Simulation summary

formula, space group, case, method, remark, result
RbLu(SO₄)₂, "P2/c, no. 13", -, r2SCAN, -, volume 14.1 Å3/atom
KGdP₄O₁₂, "C2/c, no. 15", at 300 K, r2SCAN, -, 50% thermal conductivity accumulation frequency 57 cm-1; 90% thermal conductivity accumulation frequency 448 cm-1
Sr₂Ca₂BiSbO, "I4mm, no. 107", holes, r²SCAN+SOC, "The undoped crystal's own electrons and holes change the coefficient by 10 μV/K or more up to 10¹⁸ per cm³ at 900 K, and the second set's often at heavier doping and lower temperature too. Those values hang on the gap, and on giving electrons and holes the same relaxation time. r2SCAN usually makes a gap too narrow. HSE06 gives these bands a gap of 0.90 eV", thermoelectric power (TEP) at 600 K with doping of 1e+18 per cubic centimetre 496 μV K⁻¹; thermoelectric power (TEP) at 600 K with doping of 1e+19 per cubic centimetre 302 μV K⁻¹; thermoelectric power (TEP) at 600 K with doping of 1e+20 per cubic centimetre 130 μV K⁻¹; thermoelectric power (TEP) at 600 K with doping of 1e+21 per cubic centimetre 34 μV K⁻¹
TiV2O6, Cm, at 300 K, r²SCAN+U, -, 50% quantile of the κ_L-weighted phonon frequency distribution for a 100 nm grain size 101 cm-1; 90% quantile of the κ_L-weighted phonon frequency distribution for a 100 nm grain size 298 cm-1
Cs₄CaMg₃F₁₂, "R3̄m, no. 166", at 300 K, r2SCAN, -, 50% thermal conductivity accumulation frequency 40 cm-1; 90% thermal conductivity accumulation frequency 215 cm-1
B2 NiGa, Pm-3m, -, r2SCAN, -, electron–phonon coupling constant λ 0.48; share of the total EPC constant due to the three lowest-frequency phonon branches 84 %; critical temperature for superconductivity 0.76 K; anisotropic superconducting transition temperature 1.3 K; Tc (McMillan) 0.87 K; Tc (Allen-Dynes) 0.89 K
Sr₂PdTiO₆, "I4/m, no. 87", conduction electrons, HSE06+SOC, -, thermoelectric power (TEP) at 600 K with doping of 1e+18 per cubic centimetre -649 μV K⁻¹; thermoelectric power (TEP) at 600 K with doping of 1e+19 per cubic centimetre -451 μV K⁻¹; thermoelectric power (TEP) at 600 K with doping of 1e+20 per cubic centimetre -259 μV K⁻¹; thermoelectric power (TEP) at 600 K with doping of 1e+21 per cubic centimetre -95 μV K⁻¹
wurtzite-stannite Cu2HgGeS4, Pmn21, -, r2SCAN, signs depend on the cell's orientation, piezoelectric stress constant (e15) 0.26 C/m²; piezoelectric stress constant (e24) 0.11 C/m²; piezoelectric stress constant (e31) 0.21 C/m²; piezoelectric stress constant (e32) 0.29 C/m²; piezoelectric stress constant (e33) -0.37 C/m²
Ge2SbS3, P21/m, -, r²SCAN+rVV10, -, closest Ge–S contact distance 2.31 Å; closest Sb–S contact distance 2.49 Å
samarium(III) phosphate, "P6₄22, no. 181", -, r2SCAN, -, root-mean-square displacement of samarium along the c axis at 298 K 0.066 Å; rms thermal displacement of Sm atoms normal to the c axis at 298 K 0.076 Å; root-mean-square displacement of phosphorus along the c axis at 298 K 0.060 Å; rms thermal displacement of P atoms normal to the c axis at 298 K 0.082 Å; root-mean-square displacement of oxygen along the c axis at 298 K 0.083 Å; rms thermal displacement of O atoms normal to the c axis at 298 K 0.104 Å
AgMgIrF₆, "P3̄1c, no. 163", at 300 K, r2SCAN, -, "lattice thermal conductivity (k_L) 1.9 W/m·K; isotopically pure lattice thermal conductivity 1.9 W/m·K; lattice thermal conductivity κ_L for 100 nm grains 1.6 W/m·K; lattice heat diffusivity 0.77 mm²/s; ρc_v 2.46 MJ/(m³ K); anharmonic linewidth/frequency (heat-capacity-weighted, %) 3.1"
BeGeN₂, "Pna2₁, no. 33", holes, HSE06+SOC, -, thermoelectric power (TEP) at 600 K with doping of 1e+18 per cubic centimetre 689 μV K⁻¹; thermoelectric power (TEP) at 600 K with doping of 1e+19 per cubic centimetre 492 μV K⁻¹; thermoelectric power (TEP) at 600 K with doping of 1e+20 per cubic centimetre 300 μV K⁻¹; thermoelectric power (TEP) at 600 K with doping of 1e+21 per cubic centimetre 134 μV K⁻¹
La₂Te₂S, "Cmc2₁, no. 36", conduction electrons, r²SCAN+SOC, -, thermoelectric power (TEP) at 900 K with doping of 1e+18 per cubic centimetre -586 μV K⁻¹; thermoelectric power (TEP) at 900 K with doping of 1e+19 per cubic centimetre -389 μV K⁻¹; thermoelectric power (TEP) at 900 K with doping of 1e+20 per cubic centimetre -201 μV K⁻¹; thermoelectric power (TEP) at 900 K with doping of 1e+21 per cubic centimetre -63 μV K⁻¹
GaCrSe₃, "Pnma, no. 62", at 300 K, r2SCAN, -, "median heat-carrier speed in the most thermally conductive direction 1.7 km s⁻¹; median τ_ph (heat carriers, highest-κ direction) 26 ps"
chalcopyrite BeSnP₂, -, -, r2SCAN, -, phonon-induced slope of E_g(T) at 300 K without thermal expansion -0.28 meV/K; band gap ZPR at fixed lattice parameters -78 meV; electron-phonon renormalization of the band gap at 300 K (fixed lattice) -129 meV
MgInGaSe₄, "I4̄, no. 82", -, r²SCAN+rVV10 and r²SCAN, -, "maximum thickness-shear electromechanical coupling coefficient k² 1.6 %; largest thin-film piezoelectric coefficient e_31,f 0.23 C/m²; largest energy harvesting figure of merit e_31,f²/ε 0.63 GPa"